DFT results

MACE-MPA-0 (machine-learned potential) predicts that SnSi7GeC (Cm) has a bulk modulus K of 70 GPa. mBEEF predicts that a neutral Pd vacancy (next to 9 Pd and 3 Ti) in Ti2Pd5 (P-1) (28-atom cell, Pd-rich) (remark: doubtful: it includes the strain energy of another functional's geometry) has an E_f of 1.7 eV. DFT (PBEsol) predicts that Zn4La4SiGe3 (C2) has an enthalpy of formation of -0.7 eV atom⁻¹. DFT (r2SCAN) gives Au3PdLa2Ge4 (P-4m2) an electronic density of states near the Fermi level (within about 0.4 eV) of 0.416 states/eV per atom.